Crystal & Space group & Method & Result \\
\hline
orthorhombic Rb$_{2}$AuSbS$_{4}$ & No. 57 & r2SCAN+rVV10 & Rb 4p PDOS per atom integrated over occupied states 6.0; occupied Rb 4p band center relative to the valence band maximum -10.13 eV; Au 5d PDOS per atom integrated over occupied states 9.6; occupied Au 5d band center relative to the valence band maximum -2.83 eV; Sb 5s PDOS per atom integrated over occupied states 1.3; occupied Sb 5s band center relative to the valence band maximum -10.61 eV \\
tetragonal ScInSn$_{2}$ & No. 123 & DFT (r2SCAN) & Sn 5s PDOS per atom integrated over occupied states 1.5; mean energy of the filled tin 5s states measured from the Fermi level -7.03 eV; Sn 5p PDOS per atom integrated over occupied states 2.7; mean energy of the filled tin 5p states measured from the Fermi level -2.81 eV \\
orthorhombic CdCo(AsO$_{4}$)(OH) & No. 62 & r2SCAN+U & Cd 4d PDOS per atom integrated over occupied states 9.9; occupied Cd 4d band center relative to the valence band maximum -7.36 eV; Co 3d PDOS per atom integrated over occupied states 7.2; occupied Co 3d band center relative to the valence band maximum -2.39 eV; H 1s PDOS per atom integrated over occupied states 0.3; occupied H 1s band center relative to the valence band maximum -7.20 eV \\
tetragonal EuOs$_{4}$B$_{4}$ & No. 86 & DFT (r2SCAN) & B 2p PDOS per atom integrated over occupied states 2.5; mean energy of the filled boron 2p states measured from the Fermi level -4.72 eV \\
rhombohedral Cu$_{2}$Au$_{4}$GaSb & No. 166 & DFT (r2SCAN) & Cu 3d PDOS per atom integrated over occupied states 9.8; mean energy of the filled copper 3d states measured from the Fermi level -2.64 eV; Au 5d PDOS per atom integrated over occupied states 9.7; mean energy of the filled gold 5d states measured from the Fermi level -5.09 eV; Ga 4s PDOS per atom integrated over occupied states 1.4; mean energy of the filled gallium 4s states measured from the Fermi level -7.12 eV \\
monoclinic Ca$_{2}$Ag$_{3}$Ge$_{2}$ & No. 12 & DFT (r2SCAN) & Ag 4d PDOS per atom integrated over occupied states 9.8; mean energy of the filled silver 4d states measured from the Fermi level -5.07 eV; Ge 4s PDOS per atom integrated over occupied states 1.7; mean energy of the filled germanium 4s states measured from the Fermi level -8.37 eV; Ge 4p PDOS per atom integrated over occupied states 3.6; mean energy of the filled germanium 4p states measured from the Fermi level -2.43 eV \\
orthorhombic MgPtZn & No. 38 & DFT (r2SCAN) & Pt 5d PDOS per atom integrated over occupied states 9.4; mean energy of the filled platinum 5d states measured from the Fermi level -3.39 eV; Zn 3d PDOS per atom integrated over occupied states 10; mean energy of the filled zinc 3d states measured from the Fermi level -7.57 eV \\
K3Nb2AsSe11 & Cc & r2SCAN+rVV10 & Se 4p PDOS per atom integrated over occupied states 4.4; occupied Se 4p band center relative to the valence band maximum -2.33 eV \\
cubic Ni$_{21}$SnB$_{20}$ & No. 221 & DFT (r2SCAN) & Ni 3d PDOS per atom integrated over occupied states 8.8; mean energy of the filled nickel 3d states measured from the Fermi level -2.26 eV; Sn 5s PDOS per atom integrated over occupied states 1.8; mean energy of the filled tin 5s states measured from the Fermi level -6.86 eV; Sn 5p PDOS per atom integrated over occupied states 2.5; mean energy of the filled tin 5p states measured from the Fermi level -3.57 eV \\
rhombohedral CaPb(CO$_{3}$)$_{2}$ & No. 148 & DFT (r2SCAN) & Pb 6s PDOS per atom integrated over occupied states 1.9; occupied Pb 6s band center relative to the valence band maximum -5.37 eV; Pb 6p PDOS per atom integrated over occupied states 0.8; occupied Pb 6p band center relative to the valence band maximum -3.88 eV; C 2p PDOS per atom integrated over occupied states 1.4; occupied C 2p band center relative to the valence band maximum -6.13 eV \\
NdOBr & P4/nmm & DFT (r2SCAN) & Nd 5d PDOS per atom integrated over occupied states 1.3; occupied Nd 5d band center relative to the valence band maximum -2.16 eV; O 2p PDOS per atom integrated over occupied states 4.8; occupied O 2p band center relative to the valence band maximum -1.61 eV; Br 4p PDOS per atom integrated over occupied states 5.5; occupied Br 4p band center relative to the valence band maximum -1.37 eV \\
orthorhombic La$_{3}$Al$_{3}$Si$_{2}$ & No. 63 & DFT (r2SCAN) & La 5d PDOS per atom integrated over occupied states 2.2; mean energy of the filled lanthanum 5d states measured from the Fermi level -1.83 eV; La 4f PDOS per atom integrated over occupied states 0.1; mean energy of the filled lanthanum 4f states measured from the Fermi level -1.71 eV; Al 3p PDOS per atom integrated over occupied states 2.1; mean energy of the filled aluminum 3p states measured from the Fermi level -2.56 eV \\
La2YRhPd2Sn3 & Amm2 & DFT (r2SCAN) & Sn 5p PDOS per atom integrated over occupied states 2.8; mean energy of the filled tin 5p states measured from the Fermi level -2.51 eV \\
tetragonal Mg$_{3}$Zn$_{2}$Sn & No. 123 & DFT (r2SCAN) & Zn 3d PDOS per atom integrated over occupied states 10; mean energy of the filled zinc 3d states measured from the Fermi level -7.67 eV; Sn 5s PDOS per atom integrated over occupied states 1.8; mean energy of the filled tin 5s states measured from the Fermi level -7.24 eV; Sn 5p PDOS per atom integrated over occupied states 3.4; mean energy of the filled tin 5p states measured from the Fermi level -3.15 eV \\
monoclinic La$_{2}$SnSe$_{4}$ & No. 12 & r2SCAN+rVV10 & La 5d PDOS per atom integrated over occupied states 1.7; La 4f PDOS per atom integrated over occupied states 0.2; occupied La 4f band center relative to the valence band maximum -1.53 eV; Sn 5s PDOS per atom integrated over occupied states 1.9; occupied Sn 5s band center relative to the valence band maximum -5.39 eV; Sn 5p PDOS per atom integrated over occupied states 1.6 \\
triclinic C$_{11}$H$_{17}$F$_{3}$N$_{2}$O$_{2}$ & No. 2 & r2SCAN+rVV10 & C 2p PDOS per atom integrated over occupied states 2.7; occupied C 2p band center relative to the valence band maximum -5.57 eV; H 1s PDOS per atom integrated over occupied states 0.7; occupied H 1s band center relative to the valence band maximum -5.60 eV; O 2p PDOS per atom integrated over occupied states 4.7; occupied O 2p band center relative to the valence band maximum -3.51 eV \\
Rb5Np2F12 & P-1 & r2SCAN+U & F 2p PDOS per atom integrated over occupied states 5.6; mean energy of the filled fluorine 2p states measured from the Fermi level -5.26 eV \\
KSbTeO6 & P312 & DFT (r2SCAN) & Te 5s PDOS per atom integrated over occupied states 0.7; occupied Te 5s band center relative to the valence band maximum -9.05 eV; Te 5p PDOS per atom integrated over occupied states 1.3; occupied Te 5p band center relative to the valence band maximum -4.60 eV; O 2p PDOS per atom integrated over occupied states 5.0; occupied O 2p band center relative to the valence band maximum -1.75 eV \\
monoclinic Ca$_{4}$Ga$_{2}$Sn$_{5}$ & No. 10 & DFT (r2SCAN) & Sn 5p PDOS per atom integrated over occupied states 3.2; mean energy of the filled tin 5p states measured from the Fermi level -2.41 eV \\
monoclinic Pb$_{3}$(BO$_{3}$)$_{2}$ & No. 12 & r2SCAN+rVV10 & Pb 6s PDOS per atom integrated over occupied states 1.8; occupied Pb 6s band center relative to the valence band maximum -5.56 eV; Pb 6p PDOS per atom integrated over occupied states 1.0; occupied Pb 6p band center relative to the valence band maximum -3.21 eV; B 2p PDOS per atom integrated over occupied states 1.0; occupied B 2p band center relative to the valence band maximum -4.63 eV \\
triclinic C$_{14}$H$_{8}$Cl$_{4}$N$_{2}$OS & No. 2 & r2SCAN+rVV10 & C 2p PDOS per atom integrated over occupied states 2.6; occupied C 2p band center relative to the valence band maximum -5.45 eV; H 1s PDOS per atom integrated over occupied states 0.7; occupied H 1s band center relative to the valence band maximum -5.84 eV; O 2p PDOS per atom integrated over occupied states 4.1; occupied O 2p band center relative to the valence band maximum -4.79 eV \\
hexagonal ordered V$_{2}$Ge$_{0.5}$Si$_{0.5}$N & No. 187 & DFT (r2SCAN) & V 3d PDOS per atom integrated over occupied states 3.8; mean energy of the filled vanadium 3d states measured from the Fermi level -2.75 eV; Ge 4s PDOS per atom integrated over occupied states 1.5; mean energy of the filled germanium 4s states measured from the Fermi level -9.22 eV; Ge 4p PDOS per atom integrated over occupied states 2.8; mean energy of the filled germanium 4p states measured from the Fermi level -3.98 eV \\
tetragonal CoNi$_{12}$Ga$_{3}$ & No. 123 & DFT (r2SCAN) & Co 3d PDOS per atom integrated over occupied states 7.7; mean energy of the filled cobalt 3d states measured from the Fermi level -3.01 eV; Ni 3d PDOS per atom integrated over occupied states 8.8; mean energy of the filled nickel 3d states measured from the Fermi level -2.13 eV; Ga 4s PDOS per atom integrated over occupied states 1.3; mean energy of the filled gallium 4s states measured from the Fermi level -7.52 eV \\
tetragonal Zr$_{4}$Fe$_{5}$Al & No. 123 & DFT (r2SCAN) & Zr 4d PDOS per atom integrated over occupied states 3.2; mean energy of the filled zirconium 4d states measured from the Fermi level -2.16 eV; Fe 3d PDOS per atom integrated over occupied states 6.9; mean energy of the filled iron 3d states measured from the Fermi level -1.87 eV; Al 3p PDOS per atom integrated over occupied states 2.4; mean energy of the filled aluminum 3p states measured from the Fermi level -3.63 eV \\